{"compound": "WMoSi4", "space_group": "Cmmm", "method": "PET-OMAD-S (machine-learned potential)", "VRH shear modulus G [GPa]": 164.1, "Young's modulus E in the Hill approximation [GPa]": 390.3}
{"compound": "1T-HfS2", "system": "isolated sheet, N = 3 layers", "method": "DFT-LDA", "calculated lowest direct bandgap [eV]": 1.754}
{"compound": "Sr2PbO4-type Cd2SnO4", "system": "(0 1 0) slab, 9.9 Å thick film", "method": "DFT (PBEsol)", "E_vac − E_CBM [eV]": 5.28}
{"compound": "Al7Mo", "space_group": "Pm-3", "method": "optB86b-vdW", "DOS near EF (about ±0.4 eV) [states/eV per atom]": 0.301}
{"compound": "rock-salt LiCl", "space_group": "Fm-3m", "system": "(1 1 0) slab, 12.6 Å thick film", "method": "rSCAN", "E_vac − E_CBM [eV]": 1.23}
{"compound": "NiBi2", "space_group": "C2/m", "method": "DFT (PBE)", "θD from elastic constants [K]": 154.2}
{"compound": "trigonal Te", "space_group": "P3121", "method": "DFT (PBEsol)", "calculated bandgap [eV]": 0.00, "observed": "band gap 0.32 eV (298 K)"}
{"compound": "In3PAsSb", "space_group": "Imm2", "system": "(0 1 0) slab, 10.9 Å thick film", "method": "DFT (PBEsol)", "calculated bandgap [eV]": 0.49}
{"compound": "InGaS3", "space_group": "R3c", "system": "(11-20) slab, 9.5 Å thick film", "method": "HSE06@PBE", "E_vac − E_CBM [eV]": 5.16}
{"compound": "diamond cubic Si", "space_group": "Fd-3m", "system": "(1 1 1) slab, film thickness: 15.7 Å, termination: H", "method": "DFT (PBE)", "E_vac − E_CBM [eV]": 3.82}
{"compound": "Ti2CuAl3", "space_group": "Cm", "system": "(010) surface, 5.8 Å film", "method": "DFT (PBE)", "specific surface energy [J/m^2]": 1.76}
{"compound": "InGaPSb", "space_group": "P3m1", "system": "(11-20) slab, 8.4 Å thick film", "method": "DFT (PBEsol)", "VBM depth below vacuum [eV]": 5.00}